Simulation summary

Task: estimate the r2SCAN+rVV10 result for a regular In-O bond near the interface of amorphous Al2O3 on amorphous InGaZn4O7 (2.0 Å into the amorphous InGaZn4O7 from interface 2, total charge 0, reaction: among the atoms of In-O + HF, a step that breaks In-O, Zn-F, Zn-O, Zn-O, O-H and Al-O and forms In-F, Zn-O, Zn-O, Zn-F, O-Al, Al-O and O-H) (remark: one path at one site in one model; a more direct path may be much lower; not checked against measurements).
Answer: relative energy of the transition state (zero: separated neutral site and HF gas molecule) 0.09 eV

Q: What does r2SCAN+rVV10 give for regular gallium-oxygen bond near the interface of amorphous HfO2 on amorphous InGaZnO4 (1.4 Å into the amorphous InGaZnO4 from interface 1, total charge 0, reaction: among the atoms of Ga-O + HF, a step that breaks Ga-O, In-O, In-O, In-O, In-F, In-O, In-O, Zn-O, Zn-O, O-Hf, O-Hf and Hf-O and forms Ga-F, Ga-O, Ga-O, Ga-O, In-O, In-O, In-O, In-O, Zn-O, O-Hf, Hf-O, Hf-O and Hf-H) (remark: one path at one site in one model; a more direct path may be much lower; may include a change elsewhere in the stack; not checked against measurements)?
A: The relative energy of the transition state (zero: separated neutral site and HF gas molecule) is -0.03 eV.

Task: estimate the RPBE result for regular indium-oxygen bond near the interface of amorphous Al2O3 on amorphous InGaZnO4 (2.0 Å into the amorphous InGaZnO4 from interface 1, total charge 0, reaction: among the atoms of In-O + HF, a step that breaks In-O, In-O, In-O, In-O, Zn-O, O-Al and O-H and forms In-O, In-O, In-F, In-O, O-Al, O-Al and O-H) (remark: one path at one site in one model; a more direct path may be much lower; not checked against measurements).
Answer: relative energy of the transition state (zero: separated neutral site and HF gas molecule) 0.59 eV

Task: estimate the hybrid DFT (HSE06) result for regular aluminum-oxygen bond near the interface of amorphous Al2O3 on amorphous In3GaZn2O8 (2.8 Å into the amorphous Al2O3 from interface 2, total charge 0, reaction: among the atoms of Al-O + HF, a step that breaks O-Al, Al-O, Al-O and O-H and forms Al-O, Al-O and O-H) (remark: one path at one site in one model; a more direct path may be much lower; more than one step, with one saddle converged; not checked against measurements).
Answer: relative energy of the transition state (zero: separated neutral site and HF gas molecule) 0.64 eV

Task: estimate the HISS result for a regular Ge-Ge bond site in the near-interface region of Ge(001) with a nitrided GeO2 dielectric (1.1 Å into the Ge from interface 2, total charge 0, reaction: among the atoms of Ge-Ge + HF, a step that breaks Ge-Ge and F-H and forms Ge-H, Ge-H and Ge-F) (remark: one path at one site in one model; a more direct path may be much lower; not checked against measurements).
Answer: relative energy of the transition state (zero: separated neutral site and HF gas molecule) 2.20 eV